DFT results

calcium nickel nitride (P4<sub>2</sub>/mmc, tetragonal) by PBEsol => ρ<sub>ph</sub>(77 K) from Ziman's resistivity formula 0.36 μΩ-cm, phonon-limited temperature coefficient of resistivity α (300 K) 0.45 % per K, ρ(300 K) for 8 nm × 8 nm wire 5.8 μΩ-cm